Calculated properties

compound & space group & system & method & remark & result \\
\hline
the gas-phase protolysis Ti(CH3O)Br3 + CH3OH → Ti(CH3O)2Br2 + HBr & - & - & ωB97M-V//ωB97X-D3(BJ) & - & Eckart-barrier tunneling enhancement factor at the highest saddle point at 100 °C 1.4; Eckart-barrier tunneling enhancement factor at the highest saddle point at 200 °C 1.2; Eckart-barrier tunneling enhancement factor at the highest saddle point at 300 °C 1.2; Eckart-barrier tunneling enhancement factor at the highest saddle point at 400 °C 1.1 \\
gaseous FeF2(CO)3 & - & name: tricarbonyldifluoroiron & r2SCAN-D4//ωB97X-D3(BJ) & not checked against measurements; a ground state's spin is unsure; this method's vertical and adiabatic electronic energies are in an impossible order, so at least one is poor & adiabatic electron affinity (AEA) 3.27 eV; anion vertical electron detachment energy (VEDE) 3.25 eV \\
Y,F-codoped t-Hf₀.₅Zr₀.₅O₂ (P42/nmc) with 3.12% Y on the cation sublattice and 1.56% F on the anion sublattice & - & zero stress, one Zr₁₆Hf₁₅YO₆₃F special quasirandom structure (SQS) & DFT-LDA & not checked against measurements & mean optical dielectric constant 5.35 \\
amorphous In-Ga-Zn oxide (In:Ga:Zn = 2:1:2) & - & O atom (bonded to 2 Ga and 2 Zn; 2.98 Å from the defect) at an O vacancy holding one H (charge +1; as H on metal; the missing O was bonded to 2 In and 1 Zn; nearest metals In at 2.0 Å, Zn at 2.1 Å, In at 2.1 Å, Zn at 2.9 Å and Ga at 3.6 Å) & r2SCAN meta-GGA & not checked against measurements; a learned potential made the glass; without the cell's charged background, about 0.2 eV higher per unit of positive charge; with the core hole its sign may differ & initial-state O 1s core-level binding energy shift relative to the O average in the defect-free film 0.62 eV; initial-state chemical shift of the O 1s XPS binding energy from the same atom's defect-free value 0.15 eV \\
first intermediate in the aqueous cleavage of the Si-O bond of SiF3-OHf(OH)3 (a cluster model of a silicate of Hf) by acid hydrolysis with H3O⁺ & - & 3 further explicit waters, etchant at 1 mol/L, associative path; at this point: adduct & B3LYP-D4/C-PCM & - & Si–O(leaving group) distance 1.641 Å \\
Si-terminated hexagonal MoSi₂(101̄1) slab with Cl in a subsurface interstitial position & - & Cl areal density 1.4 nm⁻², energetically preferred site between 2.15 and 4.3 Å deep & rev-vdW-DF2 & metastable, as a structure with a displaced host atom lies over 1 eV lower & perpendicular height of chlorine measured from the outermost atoms of the clean surface -4.11 Å; Cl–Si nearest-neighbour distance 2.15 Å; Cl–Mo nearest-neighbour distance 2.22 Å; net Bader charge of Cl -1.08 e \\
GeSe₂ in the amorphous state & - & reaction Ge-Se + NH3 → Ge-NH2 + H-Se of one molecule with one Ge-Se bond, before the molecule arrives, at one 2.37 Å bond selected for its low-energy transition state, attacked Ge coordinated to 4 Se, leaving Se to 2 Ge at 101° to that bond & r2SCAN+rVV10 & a learned potential made the glass & Bader charge on Ge at the site of attack 0.97 e; net Bader charge on the departing Se -0.48 e \\
bare Rh(111) & - & band of the C-H stretch of CH3 bonded to C (mixed with the C-H stretch of CH2 bonded to C and two Rh; the higher in wavenumber of 2 such; one mode per cell) at the reacting site before the step Et* + H* → C2H6 (earlier: C2H6 dissociates at a bond to H), 1.0 nm² cell & DFT (PBEsol) & - & mean bond length ⟨r⟩ of the stretching bonds 1.107 Å \\
transition state of the gas-phase abstraction Sc(acac)3 + CH3 → Sc(CH3C(O)CHC(CH2)O)(acac)2 + CH4 & - & doublet path; acac: acetylacetonate & ωB97X-D3(BJ) & - & imaginary frequency ν‡ (absolute value) 1677 cm-1; net charge of the first reactant fragment from Hirshfeld population analysis -0.01 e; N_α − N_β on the first reactant fragment 0.46 \\
diamond cubic Si & Fd3̄m & pair made of Li at an interstitial site and substitutional Pt, charge 0, spin 1/2, about C1 symmetry, nucleus: Si with 1 Pt at 2.34 Å, 3 Si at 2.37 to 2.38 Å and 1 Li at 2.66 Å, 2.34 Å from the atom with the most spin & PBEsol on HSE06 geometries & the ground state is unsure & spin density integrated over the atom's Voronoi cell 0.018 electrons \\
gaseous AlMe(CF3) & - & name: methyl(trifluoromethyl)aluminium & G0W0@ωB97X-D3(BJ)//ωB97X-D3(BJ) & not checked against measurements & binding energy of occupied level 7, counted from the highest, with levels of like energy grouped 14.7 eV; binding energy of occupied level 8, counted from the highest, with levels of like energy grouped 15.2 eV; binding energy of occupied level 9, counted from the highest, with levels of like energy grouped 16.3 eV; binding energy of occupied level 10, counted from the highest, with levels of like energy grouped 18.8 eV; binding energy of occupied level 11, counted from the highest, with levels of like energy grouped 19.4 eV; binding energy of occupied level 12, counted from the highest, with levels of like energy grouped 22.6 eV \\
In vacancy in the interfacial region of pseudomorphic In₀.₅Ga₀.₅As on InP(001) & - & 6.7 Å into the InP from interface 1, at a site bonded to 4 P, Fermi level at the VBM of In0.5Ga0.5As, against tetragonal In & r2SCAN meta-GGA & one site in one model; the defect moves or rebonds away from this site; not converged with the cell's size; not checked against measurements & E_f (q = -1) 4.40 eV \\
H interstitial near Si₃N₄ on both polar faces of GaN & - & 1.0 Å into amorphous Si₃N₄ from interface 1, Ga face (0001) of GaN against Si₃N₄, bonded to 1 N at charge +1 and to 1 Si at charge -1 & TASK & one site in one model; one charge is only metastable; the defect moves or rebonds away from this site; the same calculation in HSE06 missed its lab check & +1/0 trap level above the GaN valence band edge 3.90 eV \\
ligand-exchange pathway from HfH₃I + AlH₃ to HfH₄ + AlH₂I in the gas phase & - & - & collision-limit rate theory on PW6B95-D3(BJ)//ωB97X-D3(BJ) & not checked against measurements; no saddle was found, and the real rate may be far lower; the pair may be trapped as a complex & log10 of an upper bound on the high-pressure-limit rate coefficient in cm³ molecule⁻¹ s⁻¹ at 100 °C -17.2; log10 of an upper bound on the high-pressure-limit rate coefficient in cm³ molecule⁻¹ s⁻¹ at 200 °C -15.6; log10 of an upper bound on the high-pressure-limit rate coefficient in cm³ molecule⁻¹ s⁻¹ at 300 °C -14.5; log10 of an upper bound on the high-pressure-limit rate coefficient in cm³ molecule⁻¹ s⁻¹ at 400 °C -13.7 \\
H-covered AlN(0001̄) surface & - & reaction CH3(g) + H* → CH4(g) (abstraction by a radical) at a surface N atom, H on 75% of the outermost-layer atoms, 1.00 nm² cell & r2SCAN+rVV10 & - & ΔE_ZPE for the forward barrier from the adsorbed state -0.08 eV; zero-point correction to E_TS − E(separated reactants) -0.04 eV; ZPE contribution to the adsorption energy of the intact reactant 0.04 eV; ZPE(separated products) − ZPE(separated reactants) 0.09 eV \\
α-Al2O3 & R-3c & Si on Al's site next to interstitial O, charge -3, atom: Al with 6 O at 1.92 to 2.26 Å and 1 Si at 2.40 Å, 2.4 Å from the defect & r2SCAN meta-GGA & - & Al Bader charge q (ground state) 2.45 e; defect-induced change in the Bader charge on aluminum -0.06 e \\
amorphous In-Ga oxide (In:Ga = 1:5) & - & O atom (bonded to 2 In and 1 Ga at 1.90 to 2.26 Å), defect-free, quenched sample 6 & LAK on r2SCAN geometries & such values missed their lab check; a learned potential made the glass & ¹⁷O quadrupolar coupling constant C_Q 4.54 MHz \\
clean mixed-dimer 2×4 reconstruction of InP(001) & - & reaction SbH3(g) → SbH2* + H* (dissociative adsorption; SbH2 goes to the In atom and H to the P atom) at the two atoms of one dimer (bare In and bare P), 2.77 nm² supercell & transition-state theory on rev-vdW-DF2//r2SCAN+rVV10 & r2SCAN+rVV10 missed its lab check on barriers & common logarithm of the reaction rate in s⁻¹ per open site under 1 Torr of reactant gas at 400 °C 0.9; common logarithm of the reaction rate in s⁻¹ per open site under 1 Torr of reactant gas at 550 °C 1.3; common logarithm of the reaction rate in s⁻¹ per open site under 1 Torr of reactant gas at 700 °C 1.6; log10 surface reaction rate constant (s⁻¹, from the adsorbed state, 400 °C) 7.1; log10 surface reaction rate constant (s⁻¹, from the adsorbed state, 550 °C) 8.0; log10 surface reaction rate constant (s⁻¹, from the adsorbed state, 700 °C) 8.6 \\
a-InGaZnO (In:Ga:Zn = 1:4:1) & - & O atom (bonded to 2 In and 2 Ga at 1.91 to 2.31 Å), non-defective cell, melt-quench realization 4 & LAK on r2SCAN geometries & such values missed their lab check; a learned potential made the glass & ¹⁷O quadrupolar coupling constant C_Q -2.06 MHz \\
HfN & Fm3̄m & Cr substitutional on Hf & PBEsol on r2SCAN geometries & not checked against measurements & defect formation energy of dissolved Cr, chemical potentials fixed by bulk Cr and bulk Hf 3.33 eV \\
low-temperature quartz SiO₂(0001) with 9.7 F per nm² & - & etch step (*O)SiF3 + Cl(g) → *O• + SiClF3(g) (Cl• breaking the last Si-O back bond, from the Si side; once the site has reacted with 1 HF), 1.44 nm² surface cell & transition-state theory on rev-vdW-DF2//r2SCAN+rVV10 & r2SCAN+rVV10 missed its lab check on barriers; semilocal DFT tends to lower or remove radicals' barriers; the products lie above the transition state; without the halogen atom's spin-orbit coupling & log10 of the gas-surface reaction rate per open site in s⁻¹ at 1 Torr and 25 °C, gas phase as the initial state -12.2; log10 of the gas-surface reaction rate per open site in s⁻¹ at 1 Torr and 250 °C, gas phase as the initial state -5.2; log10 of the gas-surface reaction rate per open site in s⁻¹ at 1 Torr and 600 °C, gas phase as the initial state -1.4 \\
bixbyite In2O3 & Ia-3 & Li on In's site, C2-symmetric In site, charge -2 & PBEsol (partly with r2SCAN force constants) + T-matrix & not checked against measurements; the defect's scattering is probably a little low; a charged defect's resonance can depend on the cell's size; the change in the bonds probably reaches beyond the atoms calculated; rough, as an atom is too loosely held to be harmonic & first (lowest) phonon-scattering resonance frequency, from phase shifts, whether sharp or broad 4.6 THz \\
monoclinic Ga₂O₃ & - & pair made of Li at an interstitial site and a C substitutional on O, charge state 0, total spin 1/2, O site with CN = 4 (avg. O–Ga 2.01 Å), point group ≈ C1 & r2SCAN on HSE06 geometries & this charge is never the stable one & total spin population on the C atoms 0.67 electrons; total spin population on the Ga atoms 0.10 electrons; total spin population on the Li atoms 0.00 electrons; total spin population on the O atoms 0.23 electrons \\
electrode half-reaction [TiCl₃(OH)(H₂O)₂] + H⁺ + e⁻ = [TiCl₃(H₂O)₃] in water & - & - & LC-ωPBE-D3(BJ)/SMD//B3LYP-D4 with no outer waters & the same calculation in ωB97M-V/SMD missed its lab check; the method's mean absolute error on like measurements is 0.44 V & standard half-cell reduction potential versus SHE 0.59 V \\